Computed values

Y4PtZn3 (space group Im-3m) was studied in r²SCAN, where its formation energy per atom equals -0.62 eV/atom.
Within r2SCAN+rVV10, monoclinic Mg2P2Se6 (space group P21/c) is found to have a formation energy per atom of -0.63 eV/atom.
Within r²SCAN, rhombohedral CsCON (space group R-3c) is found to have a formation energy per atom of -1.10 eV/atom.
rhombohedral CsLiTeO3 (space group R3m) was studied in r2SCANh, where its formation energy per atom equals -1.60 eV/atom.
Within r2SCAN+rVV10, monoclinic Y3C3SCl (space group C2/m) is found to have a formation energy per atom of -1.36 eV/atom.
tetragonal LaAlGe (space group I41md) was studied in r2SCAN+rVV10, where its formation energy per atom equals -0.81 eV/atom.
orthorhombic K2BrClF2 (space group Cmcm) was studied in r2SCAN+rVV10, where its formation energy per atom equals -1.97 eV/atom.
rhombohedral BaPtC3 (space group R-3m) was studied in r²SCAN, where its formation energy per atom equals -0.38 eV/atom.
rhombohedral CsTlO2 (space group R-3m) was studied in B3LYP, where its formation energy per atom equals -0.87 eV/atom.
Within vdW-DF3-opt2, trigonal Cs2Ag6Cl (space group P-3) (non-spin-polarized) is found to have a formation energy per atom of -0.41 eV/atom.
monoclinic Na2SO4·H2O (space group P21) was studied in r²SCAN, where its formation energy per atom equals -1.66 eV/atom.
Within r²SCAN, orthorhombic Fe2Co2BeB4 (space group Immm) is found to have a formation energy per atom of -0.21 eV/atom.
Within r²SCAN, rhombohedral CaTiF6 (space group R-3) is found to have a formation energy per atom of -3.91 eV/atom.
TmHgPb (space group P-62m) was studied in r²SCAN, where its formation energy per atom equals -0.31 eV/atom.
tetragonal LiSr2PdH6 (space group P4/mmm) was studied in r²SCAN, where its formation energy per atom equals -0.59 eV/atom.
Ba2ZrS4 (space group Cmce) was studied in r²SCAN, where its formation energy per atom equals -2.23 eV/atom.